DFT results

With r2SCAN meta-GGA, we obtain for BiAgBaSr (space group F4̄3m, cubic) a shear modulus (Hill average) of 18.63 GPa, a Young's modulus (Hill average) of 46.76 GPa, an elastic constant C11 of 63.55 GPa, an elastic constant C12 of 15.89 GPa and an elastic constant C44 of 15.80 GPa.
With HISS, we obtain for CH₄ (space group C2/c, monoclinic) (external pressure of 4 GPa) a theoretical band gap of 10.6 eV.